Computed values

HSE06 predicts that oxygen vacancy (V_O) close to the interface between amorphous SiO2 and amorphous InGaZnO4 (model 2) (within non-crystalline InGaZnO4, 3.2 Å from interface no. 1) (remark: one site in one model; one charge is only metastable; the defect moves or rebonds away from this site; a lower state of another sort isn't counted; an unsure charge correction; a lower structure may be missing; this method missed its lab check) has a (+2/+1) charge transition level above the a-InGaZnO4 VBM of 3.69 eV.
r2SCAN predicts that C on O's site with added H near the interface of amorphous Al2O3 on amorphous InGaZnO4 (0.1 Å into the amorphous InGaZnO4 from interface 2) (remark: one site in one model; one charge is only metastable; the glass itself may hold the carrier; the passivant doesn't stay bonded at the defect; includes a wider rearrangement of the stack; an unsure charge correction; its depth differs with its charge; the same calculation in HSE06 missed its lab check) has a (+5/+4) charge transition level above the a-InGaZnO4 VBM of 2.36 eV.